Computed values

- an isolated pair of neutral Mn and Rb atoms, lowest electronic state found, relative to the separate atoms: scalar-relativistic MP2 (remark: not checked against measurements) potential energy of interaction with the atoms 0.35 Å apart 4272.3 eV, potential energy of interaction with the atoms 0.4 Å apart 2923.5 eV, potential energy of interaction with the atoms 0.45 Å apart 2079.9 eV, potential energy of interaction with the atoms 0.5 Å apart 1528.5 eV, potential energy of interaction with the atoms 0.6 Å apart 867.0 eV, potential energy of interaction with the atoms 0.7 Å apart 513.9 eV
- free pair of neutral silver and platinum atoms, zero of energy at infinitely separated atoms, lowest electronic state obtained: scalar-relativistic PBE0 (remark: not checked against measurements; lacks spin-orbit coupling, which matters here) potential energy of interaction with the atoms 1.8 Å apart 6.182 eV, potential energy of interaction with the atoms 2 Å apart 0.937 eV, potential energy of interaction with the atoms 2.2 Å apart -1.155 eV, potential energy of interaction with the atoms 2.4 Å apart -1.889 eV